DFT results

| formula | symmetry | case | theory | remark | ¹⁴N quadrupole coupling constant e²qQ/h [MHz] | ∫(ρ↑ − ρ↓) dV over the atom's Voronoi cell [electrons] |
|---|---|---|---|---|---|---|
| beta-Si3N4 | P63/m | Ge on Si's site next to O on N's site, charge 0, spin 1/2, on the N site with 3 Si at a mean 1.73 Å, about Cs symmetry, nucleus: N with 3 Si at 1.75 to 1.76 Å, 2.55 Å from the atom with the most spin | r2SCAN on HSE06 geometries | this charge is never the stable one | -1.89 | 0.070 |
| aluminum nitride | - | C interstitial (C_i), charge 0, spin 1, about Cs symmetry, nucleus: N with 1 C at 1.31 Å and 2 Al at 1.81 to 1.86 Å, 1.31 Å from the atom with the most spin | r2SCAN on HSE06 geometries | the ground state is unsure | 1.27 | 0.643 |